Calculated properties

At the r2SCAN+U level, Cu5Mn2O10 (space group P-1, no. 2) shows a conduction-band effective mass of 7.40 m0. According to r2SCAN shifted to the HSE06 gap, PbHClF2 (space group P2_1/m, no. 11) has a refractive index nb at 589 nm of 1.89, a refractive index at 589 nm for light polarized nearly perpendicular to the ab plane of 1.93 and a refractive index at 589 nm in a direction 5° from the a axis of 2.02.